Simulation summary

We ran AM05 on tetragonal CoRuSi$_4$ [P4/mmm, No. 123] (remark: doubtful: it includes the strain energy of another functional's geometry) and found that its ΔE$_{mix}$ vs. Fm$\bar{3}$m CoSi$_2$ and Fm$\bar{3}$m RuSi$_2$ is -17.78 meV per atom.